Computed values

[MACE-MPA-0 (machine-learned potential)] MgZn2Se3 in P3m1: Hill-averaged shear modulus GH = 22.12 GPa, isotropic Young's modulus in the Voigt–Reuss–Hill (VRH) scheme = 58.18 GPa, elastic stiffness constant C11 = 88.95 GPa, elastic stiffness constant C12 = 37.63 GPa, elastic stiffness constant C13 = 30.69 GPa, elastic stiffness constant C33 = 96.23 GPa
[MACE-MPA-0 (machine-learned potential)] LaLuS3 in C2/m: Hill-averaged shear modulus GH = 15.19 GPa, isotropic Young's modulus in the Voigt–Reuss–Hill (VRH) scheme = 42.14 GPa, isotropic Poisson ratio (VRH) = 0.387, longitudinal wave speed cL in a polycrystal = 3.872 km s⁻¹, transverse sound velocity vt of the polycrystalline aggregate = 1.662 km s⁻¹, Debye characteristic temperature from elastic data = 191.8 K
[MACE-MPA-0 (machine-learned potential)] Nb3WPt4Si4 in Pm: Hill-averaged shear modulus GH = 82.83 GPa, isotropic Young's modulus in the Voigt–Reuss–Hill (VRH) scheme = 225.2 GPa, isotropic Poisson ratio (VRH) = 0.360, longitudinal wave speed cL in a polycrystal = 5.503 km s⁻¹, transverse sound velocity vt of the polycrystalline aggregate = 2.576 km s⁻¹, Debye characteristic temperature from elastic data = 349.9 K
[PET-OMat-S (machine-learned potential)] Al3Ga2PAs4 in R3m: Hill-averaged shear modulus GH = 40.78 GPa, isotropic Young's modulus in the Voigt–Reuss–Hill (VRH) scheme = 101.6 GPa, elastic stiffness constant C11 = 128.5 GPa, elastic stiffness constant C12 = 40.15 GPa, elastic stiffness constant C13 = 31.48 GPa, elastic stiffness constant C33 = 136.7 GPa